First-principles data

1. SrMgSe4 in I222: r2SCAN+D3(BJ)-ATM (remark: without LO-TO splitting) highest Γ-point phonon frequency 251 cm^-1
2. CuAu-type In0.5Ga0.5As, under uniaxial strain of +1% in the [001] direction: DFT-r2SCAN (remark: doubtful: the differences between the cells may be largely numerical noise or rounding; without LO-TO splitting) highest Γ-point phonon frequency 247 cm^-1
3. double perovskite NbScBa2O6: r2SCAN+D3(BJ)-ATM (remark: without LO-TO splitting) highest Γ-point phonon frequency 801 cm^-1
4. orthorhombic YGe3 in Cmcm, under uniaxial strain of +2% in the [010] direction: DFT-PBEsol (remark: without LO-TO splitting) highest Γ-point phonon frequency 245 cm^-1
5. TiSe2 in P63mc, -0.8% biaxial strain in the (0001) plane: optB88-vdW (remark: without LO-TO splitting) highest Γ-point phonon frequency 304 cm^-1
6. HfTiRu2 in Fm-3m, +2.4% biaxial strain in the (001) plane, other dimensions held: SevenNet-0 (machine-learned potential) (remark: without LO-TO splitting) highest Γ-point phonon frequency 153 cm^-1
7. tetragonal Bi2Mg2RbK in P4mm: PET-OMat-S (machine-learned potential) (remark: without LO-TO splitting) highest Γ-point phonon frequency 230 cm^-1
8. tetragonal TiSiC2 in P-4m2: DFT (LDA) (remark: without LO-TO splitting) highest Γ-point phonon frequency 775 cm^-1
9. LaMgAsO in P4/nmm: DFT-HSE06 (remark: without LO-TO splitting) highest Γ-point phonon frequency 428 cm^-1
10. tetragonal AlInNi2Pt2Ti2 in P-4m2, under uniaxial strain of +0.5% in the [001] direction: DFT-r2SCAN (remark: without LO-TO splitting) highest Γ-point phonon frequency 328 cm^-1
11. trigonal MgCa2BaSi2O8 in P-3: SevenNet-l3i5 (machine-learned potential) (remark: without LO-TO splitting) highest Γ-point phonon frequency 952 cm^-1
12. triclinic ICl3 in P-1, under 4 GPa: PET-OMAD-S+D3(BJ) (machine-learned potential) (remark: without LO-TO splitting) highest Γ-point phonon frequency 362 cm^-1
13. tetragonal SnCeO4 in P4/mmm, (001) biaxial strain, ε = -3%: DFT-PBEsol (remark: without LO-TO splitting) highest Γ-point phonon frequency 615 cm^-1
14. trigonal Ti2HfTe6 in P-31m, ε_biax = -3% in the (0001) plane, all other strains zero: rVV10 (remark: without LO-TO splitting) highest Γ-point phonon frequency 249 cm^-1
15. cubic NbHfK2O6 in Fm-3m: DFT-PBEsol (remark: without LO-TO splitting) highest Γ-point phonon frequency 847 cm^-1
16. orthorhombic GaAl3P2As2 in Amm2, +1.6% axial strain along [100] at fixed cross-section: DFT-r2SCAN (remark: without LO-TO splitting) highest Γ-point phonon frequency 417 cm^-1
17. tetragonal Cu5Ag in P4/mmm, under uniaxial strain of -1.5% in the [110] direction: EAM (force field) (remark: without LO-TO splitting) highest Γ-point phonon frequency 254 cm^-1
18. HBr phase III in Cmc21, at 1 GPa: HSE06+D3 (remark: without LO-TO splitting) highest Γ-point phonon frequency 2391 cm^-1
19. wurtzite CdSe in P63mc: DFT-PBEsol (remark: without LO-TO splitting) highest Γ-point phonon frequency 185 cm^-1
20. MgCaO2 in Pmmn: DFT-r2SCAN (remark: without LO-TO splitting) highest Γ-point phonon frequency 551 cm^-1
21. tetragonal IrTa in P4/mmm: DFT (LDA) (remark: without LO-TO splitting) highest Γ-point phonon frequency 183 cm^-1
22. rhombohedral MgCN2 in R-3m, [11-20], [1-100] shear strain component = +0.75%: DFT-PBEsol (remark: without LO-TO splitting) highest Γ-point phonon frequency 2118 cm^-1
23. monoclinic InK2RbCl4 in P2/m, (001) biaxial strain, ε = +1.5%: DFT-PBEsol (remark: without LO-TO splitting) highest Γ-point phonon frequency 144 cm^-1
24. NiPtCu8 in P4/m, +1.6% biaxial strain in the (001) plane, other dimensions held: PET-MAD-S 1.6 (machine-learned potential) (remark: without LO-TO splitting) highest Γ-point phonon frequency 226 cm^-1